{"formula": "RuH(PF3)2 adsorbed on Ru(0001)", "xc": "rev-vdW-DF2", "remark": "a bond is so stretched that an adsorbate may be little more than its pieces; a ligand is bound by another atom than usual; some starts fell apart, so it may be short-lived", "shortest bond from adsorbate Ru to surface Ru [Å]": 2.38, "minimum bond length from adsorbed-species phosphorus to surface ruthenium [Å]": 2.19, "minimum bond length from adsorbed-species hydrogen to surface ruthenium [Å]": 1.85, "maximum F-P bond length within the adsorbate [Å]": 1.63, "intra-adsorbate Ru–P bond length [Å]": 2.21, "intra-adsorbate Ru–H bond length [Å]": 2.00}